{"formula": "Ti2In3", "sg": "P4/m", "xc": "DFT-PBEsol", "formation energy per atom [eV/atom]": -0.18}
{"formula": "AgRhFe", "sg": "P4/nmm, no. 129", "xc": "SCAN+rVV10", "remark": "not the ground state; doubtful: it includes the strain energy of another functional's geometry", "formation energy per atom [eV/atom]": 0.08}
{"formula": "Sn4Au2PdCo", "sg": "C2/m, no. 12", "xc": "DFT-PBEsol", "formation energy per atom [eV/atom]": -0.28}
{"formula": "Ga4Ti", "sg": "Im-3m, no. 229", "xc": "MACE-MPA-0 (machine-learned potential)", "formation energy per atom [eV/atom]": -0.08}
{"formula": "FeBa2F6", "sg": "I4/mmm, no. 139", "xc": "DFT-PBEsol", "formation energy per atom [eV/atom]": -3.21}
{"formula": "ZrMoSn2S8", "sg": "C2/m", "xc": "TM", "remark": "doubtful: it includes the strain energy of another functional's geometry", "formation energy per atom [eV/atom]": -0.76}
{"formula": "MnNi15", "sg": "Pm-3m", "xc": "DFT (r2SCAN)", "formation energy per atom [eV/atom]": 0.07}
{"formula": "Lu2NBi", "sg": "P4/nmm, no. 129", "xc": "SevenNet-l3i5 (machine-learned potential)", "formation energy per atom [eV/atom]": -1.30}
{"formula": "Pb2STe", "sg": "R3m", "case": "R3m order with 38% unlike pairs", "xc": "DFT (r2SCAN)", "formation energy per atom [eV/atom]": -0.57}
{"formula": "MgPbS2", "sg": "I-42d, no. 122", "xc": "DFT (LDA)", "remark": "doubtful: it includes the strain energy of another functional's geometry", "formation energy per atom [eV/atom]": -0.88}
{"formula": "AgLi5O4", "sg": "C2/m, no. 12", "xc": "DFT-PBEsol", "formation energy per atom [eV/atom]": -1.55}
{"formula": "NaLaSeSO8", "sg": "P3m1, no. 156", "xc": "DFT (LDA)", "remark": "doubtful: it includes the strain energy of another functional's geometry", "formation energy per atom [eV/atom]": -2.10}